formula & functional & remark & relative stability of substitutional S (energy above the lowest-energy S state there) [eV] & energy difference between the substitutional S–vacancy pair on Cu sites and the most stable state of S there [eV] & relative stability of the S interstitial/interstitialcy (energy above the lowest-energy S state there) [eV] \\
\hline
S diffusion along the Σ7(321)[1̄11] STGB in fcc Cu & RPBE & the same calculation in r2SCAN missed its lab check & 0.00 & 0.25 & 0.41 \\